zinc-blende CdS (F-43m), (110) surface, 8.3 Å film
functional: HSE
ionization energy: 6.63 eV
experimental value: CdS (phase not stated): ionisation energy = 6.7 eV (single crystal, (110) face, 1x1 surface)

orthorhombic Co₂PtPd (Pmmm)
functional: PET-OMat-S (machine-learned potential)
wavenumber of the lowest-lying optical phonon at the Brillouin zone centre (negative if imaginary): 91.16 1/cm

monoclinic ordered W₀.₅Mo₀.₅Se₂ (Cm), sheet, 2 layers thick
functional: HSE06@PBE
ionization energy: 5.25 eV

rutile germanium(IV) oxide (P4₂/mnm), (101) facet, slab thickness = 9.7 Å
functional: TPSS
remark: doubtful: it includes the strain energy of another functional's geometry
E_surf: 1.65 J m-2

δ-tungsten mononitride (P6̄m2), (112̄0) facet, slab thickness = 10.0 Å
functional: PET-OMAD-S (machine-learned potential)
E_surf: 1.89 J m-2

Cr2Si2Te5S, sheet
functional: DFT-LDA
highest spin moment of any atom: 3.499 μB

trigonal Sn₂GeSeTe₂ (P3m1), (112̄0) facet, slab thickness = 8.7 Å
functional: GGA-PBEsol
E_surf: 0.32 J m-2

monoclinic NbMo₅ (P2/m)
functional: GGA-PBE
ΘD (elastic): 436.3 K

tetragonal ordered Mg₀.₅Zn₀.₅F₂ (P4̄2₁m)
functional: SevenNet-l3i5 (machine-learned potential)
VRH shear modulus G: 41.05 GPa
E_Hill: 107.5 GPa
c11: 118.1 GPa
c12: 81.07 GPa
c13: 69.16 GPa
c33: 178.3 GPa

orthorhombic TaWMo (Amm2), (010) facet, slab thickness = 9.0 Å
functional: WC
remark: doubtful: it includes the strain energy of another functional's geometry
E_surf: 3.32 J m-2

monoclinic zirconium triselenide (P2₁/m)
functional: rev-vdW-DF2
enthalpy of formation: -1.09 eV atom⁻¹

tetragonal WRuO₄ (P4̄2₁m), N on the O site (next to 2 Ru and 1 W), 1 out of 16
functional: GGA-PBEsol
electronic DOS in a window of about ±0.4 eV centered on the Fermi energy: 0.277 states/eV per atom